First-principles data

We ran transition-state theory on HSE06-D3(BJ)//r2SCAN+rVV10 on the reaction O-H* + Si2Cl6 → O-SiCl3* + SiHCl3 on methyl-terminated amorphous SiO2 with residual OH (2.8 Si-CH3 and 1.4 OH per nm²), a model of SiOCH (1.45 nm² cell, gas at 10 Pa) (remark: r2SCAN+rVV10 missed its lab check on sticking probabilities; one patch of a glass that a learned potential made; the slab may have a lower form; with estimated vibrations) and found that its common logarithm of the net per-site reaction rate in s⁻¹ at 150 °C, competition from other reactions ignored is -12.6, its common logarithm of the net per-site reaction rate in s⁻¹ at 250 °C, competition from other reactions ignored is -10.6, its common logarithm of the net per-site reaction rate in s⁻¹ at 350 °C, competition from other reactions ignored is -9.2 and its common logarithm of the net per-site reaction rate in s⁻¹ at 450 °C, competition from other reactions ignored is -8.1.